Simulation summary

Calculations on the BaGeAs (11-20) surface (P-6m2, no. 187) (slab thickness = 9.2 Å) with DFT-LDA yield a work function φ of 3.37 eV.

With HSE, we obtain for the (0001) surface of NiSnSb (R-3m) (21.1 Å film) a work function φ of 4.66 eV.